## Nb3TiCN2 (space group Imm2)
GGA-PBEsol results
formation enthalpy: -1.07 eV per atom

## GeSe2 (space group I-42d), +3% biaxial strain in the (110) plane, other dimensions held
MN15 results
computed electronic band gap: 4.07 eV
expt.: unstrained GeSe2 (amorphous, glass): optical gap = 2.24 eV (approximate)